Simulation summary

We ran r²SCAN+U on SrCr3O(PO4)3 (P2_1/m) and found that its effective DOS Nv (T = 300 K) is 5.1e+20 cm⁻³, its energy offset ΔE to the next same-spin valence band is 0.81 eV and its energy separation between the spin-up and spin-down valence-band maxima is 0.54 eV.